DFT results

- ordered CrSeCl₀.₅I₀.₅ (No. 25), free-standing 2D crystal, 2-layer stack: rVV10 (remark: doubtful) work function Φ 6.23 eV
- NiC2O4 (P21/c), neutral O vacancy (2-fold site), 28-atom cell: DFT (LDA) (remark: not the ground state) total magnetization of the cell 8 μ_B, maximum site-projected spin moment 1.579 μ_B
- CsLaS₂ (No. 166), substitutional P impurity at the S site, 1 out of 14: DFT-r2SCAN total magnetization of the cell 0.998 μ_B, maximum site-projected spin moment 0.320 μ_B
- RuPtP (F-43m): DFT-PBEsol frequency of the lowest Γ-point optical mode (negative values denote imaginary frequencies) 216.4 1/cm